First-principles data

Crystal & System & Theory & Remark & Thermodynamic threshold energy at 0 K [eV] \\
\hline
dipolar dissociation (DD) channel e⁻ + BHFCl → F⁻ + [BHCl]⁺ + e⁻ (gas phase) & - & B2GP-PLYP-D3(BJ)//ωB97X-D3(BJ) & not checked against measurements & 11.33 \\
gas-phase dissociative ionization e⁻ + tBuBr → CH3CBr(CH2)CH3⁺ (rearranged) + H + 2 e⁻ & parent molecule: tert-butyl bromide & CCSD(T)//ωB97X-D3(BJ) & - & 11.19 \\
OCH$_2$CF$_3$ + H⁻ channel of DEA to gaseous CF$_3$CH$_2$OH & parent molecule: 2,2,2-trifluoroethanol & ωB97M-V//ωB97X-D3(BJ) & not checked against measurements & 3.70 \\
fragmentation of a free Ag(CO) molecule into CO⁺ + Ag⁻ by inelastic electron scattering & - & r2SCAN-D4//ωB97X-D3(BJ) & not checked against measurements & 12.80 \\
gas-phase dissociative electron attachment e⁻ + TiCl3(OMe) → TiCl3⁻ + OCH3 & - & PBE0-D3(BJ)//ωB97X-D3(BJ) & not checked against measurements & 1.84 \\
the gas-phase dissociative electron attachment e⁻ + AlMe2(CH2SiMe3) → AlMe2⁻ + CH2SiMe3 & - & r2SCAN-D4//ωB97X-D3(BJ) & not checked against measurements & 2.62 \\
Br-loss channel forming SeH⁻ in DEA to gaseous SeHBr & - & r2SCAN-D4//ωB97X-D3(BJ) & not checked against measurements & 0.03 \\
dipolar dissociation (DD) channel e⁻ + ZnBrI → Br⁻ + [ZnI]⁺ + e⁻ (gas phase) & - & ωB97M-V//ωB97X-D3(BJ) & not checked against measurements & 8.79 \\
BiF + F⁺ + 2e⁻ channel in the electron ionization of gas-phase BiF$_2$ & - & PBE0-D3(BJ)//ωB97X-D3(BJ) & not checked against measurements & 21.14 \\
the gas-phase dissociative ionization e⁻ + Fe(CO)(NO) → Fe(CO) + NO⁺ + 2 e⁻ & - & ωB97M-V//ωB97X-D3(BJ) & not checked against measurements; the double hybrid and the other functionals disagree; spin-contaminated; a ground state's spin is unsure & 11.64 \\
the gas-phase dissociative ionization e⁻ + GaF3(OMe2) → GaF3⁺ + Me2O + 2 e⁻ & - & PBE0-D3(BJ)//ωB97X-D3(BJ) & not checked against measurements & 14.88 \\
gas-phase EI fragmentation CrOF$_3$ + e⁻ → [CrOF$_2$]⁺ + F + 2e⁻ & - & CCSD(T)//ωB97X-D3(BJ) & not checked against measurements; some of this molecule's thresholds have a large triples correction; spin-contaminated & 14.86 \\
gas-phase dissociative ionization e⁻ + GeH3(OSiMe3) → GeH2(OSiMe3)⁺ + H + 2 e⁻ & - & PBE0-D3(BJ)//ωB97X-D3(BJ) & not checked against measurements & 10.41 \\
gas-phase EI fragmentation Mo(N$_2$) + e⁻ → [N$_2$]⁺ + Mo + 2e⁻ & - & r2SCAN-D4//ωB97X-D3(BJ) & not checked against measurements & 15.58 \\
MoO$_2$Cl + I⁺ + 2e⁻ channel in the electron ionization of gas-phase MoO$_2$ClI & - & r2SCAN-D4//ωB97X-D3(BJ) & not checked against measurements; includes a large, rough spin-orbit shift & 13.41 \\
gas-phase ion-pair formation e⁻ + SiCl3(OtBu) → SiCl2(OtBu)⁺ + Cl⁻ + e⁻ & - & ωB97M-V//ωB97X-D3(BJ) & not checked against measurements & 8.13 \\